ScLaPt2Al2 in P-3m1, at 12 GPa
functional: PBEsol
density of states within about 0.2 eV of the Fermi level: 0.508 states/eV per atom

Ti2TaNi in P4/mmm, no. 123, at the lattice parameters of Ti2MoNi
functional: r2SCAN+rVV10
density of states within about 0.2 eV of the Fermi level: 1.085 states/eV per atom
mean Fermi velocity: 3.552 10⁵ m/s

Fe2Pt3 in I4/mmm, no. 139
functional: PBEsol+SOC
density of states within about 0.2 eV of the Fermi level: 0.767 states/eV per atom
largest spin moment on one atom: 2.930 μB
largest orbital moment on one atom, in size: 0.063 μB

SrPdPt2O6 in Cmmm, no. 65
functional: PBEsol
density of states within about 0.2 eV of the Fermi level: 0.184 states/eV per atom

LiFeSeS in I212121, no. 24
functional: r2SCAN+rVV10
remark: not the ground state; doubtful
density of states within about 0.2 eV of the Fermi level: 0.673 states/eV per atom

ZnO (zinc monoxide) in P42/mmc, no. 131
functional: LDA+U
density of states within about 0.2 eV of the Fermi level: 0.034 states/eV per atom

PdRuF6 in R-3, no. 148, -1% equibiaxial strain in (0001)
functional: PBEsol+SOC
remark: doubtful: a missing or small moment may come from starting with too little spin, or none
density of states within about 0.2 eV of the Fermi level: 1.007 states/eV per atom
largest spin moment on one atom: 1.017 μB
largest orbital moment on one atom, in size: 0.017 μB

FePtAl2 in P4/mmm, no. 123
functional: HSE06
density of states within about 0.2 eV of the Fermi level: 0.172 states/eV per atom
mean Fermi velocity: 7.120 10⁵ m/s

HfMnRu2 in P4/mmm
functional: r²SCAN
density of states within about 0.2 eV of the Fermi level: 0.467 states/eV per atom
mean Fermi velocity: 4.742 10⁵ m/s
spin polarisation near the Fermi level: 53.44 %
largest spin moment on one atom: 3.757 μB

Zr4PdAu in I422, no. 97
functional: MS-B86bl
density of states within about 0.2 eV of the Fermi level: 1.041 states/eV per atom

PdNiAgIn2 in P3m1, no. 156, under 8 GPa pressure
functional: vdW-DF3-opt1
density of states within about 0.2 eV of the Fermi level: 0.499 states/eV per atom

ordered PdGe0.5Si0.5 in P4mm, no. 99
functional: mBEEF
density of states within about 0.2 eV of the Fermi level: 0.236 states/eV per atom